Computed values

At the r²SCAN level, intermetallic HfFeRh<sub>4</sub>Zn<sub>2</sub> (P4/mmm) shows a colour parameter L* of 78, a CIE 1976 a* coordinate of 2, a CIELAB yellow-blue coordinate b* of -2 and a colour coordinate C* (CIELAB) of 3.
According to r²SCAN + SOC, lithium scandium platinum silicide (LiScPtSi) (F-43m) has a hole-band spin splitting of 38 meV and a conduction band spin-splitting energy of 0.00 meV.
At the r²SCAN level, Ti<sub>3</sub>SnCN (P-3m1) shows a principal EFG component V<sub>zz</sub> at the Sn site of -27.7 ×10²¹ V/m², an asymmetry parameter of the electric field gradient at Sn of 0.00, a principal EFG component V<sub>zz</sub> at the C site of 0.38 ×10²¹ V/m², an asymmetry parameter of the electric field gradient at C of 0.00, a principal EFG component V<sub>zz</sub> at the N site of -0.12 ×10²¹ V/m² and an asymmetry parameter of the electric field gradient at N of 0.00.
According to r²SCAN+rVV10, C<sub>12</sub>H<sub>12</sub>Cu<sub>2</sub>N<sub>2</sub>O<sub>10</sub> (P-1) has a minimum H–O interatomic distance of 0.97 Å, a minimum H–C interatomic distance of 1.08 Å, a minimum C–O interatomic distance of 1.24 Å, a minimum N–C interatomic distance of 1.34 Å and a minimum Cu–O interatomic distance of 1.86 Å.
At the r²SCAN+rVV10 level, C<sub>2</sub>H<sub>4</sub>N<sub>4</sub> (Cc) shows a m<sub>e</sub>* (13° from c*) of 5.9 m₀, an electron effective mass at 13° from the a axis of 12 m₀ and an electron mass parallel to the b-axis of 28 m₀.
At the r²SCAN+rVV10 level, thallium bromide (TlBr<sub>3</sub>) (R-3) shows an electron eff. mass (ab plane) of 0.42 m₀ and a c-axis electron effective mass of 0.41 m₀.
According to r²SCAN+rVV10, C8H14CuN4O6 (P21) has an electron effective mass m<sub>e</sub>* along the a direction of 28 m₀.
At the r²SCAN level, VNi4Pt (P21/m) shows a V 3d orbital occupancy per atom of 3.9, a mean energy of the filled vanadium 3d states measured from the Fermi level of -2.50 eV, a Ni 3d orbital occupancy per atom of 8.8, a mean energy of the filled nickel 3d states measured from the Fermi level of -2.04 eV, a Pt 5d orbital occupancy per atom of 9.0 and a mean energy of the filled platinum 5d states measured from the Fermi level of -4.22 eV.
According to r²SCAN, intermetallic Hf<sub>3</sub>MnFe<sub>2</sub> (P4/mmm) has a bulk modulus B of 119 GPa.
According to r²SCAN, Hf3Fe8Zn (R3m) has a G of 71.4 GPa, an elastic modulus (E) of 183 GPa, a negative ratio of transverse to axial strain of 0.28, a theoretical density of 10.4 g/cm3, an inverse volume compressibility of 142 GPa and a universal anisotropic index of 0.62.
According to r²SCAN shifted to the HSE06 gap, La<sub>2</sub>Hf<sub>2</sub>O<sub>5</sub>S<sub>2</sub> (I4/mmm) has a n(E ⊥ c) at 589 nm of 2.26 and a refractive index n in the crystallographic c direction at λ = 589 nm of 2.23.
At the r²SCAN+rVV10 level, silver chromium oxide (AgCrO<sub>4</sub>) (P2<sub>1</sub>/c) shows an atomic volume of 13.2 Å³ per atom.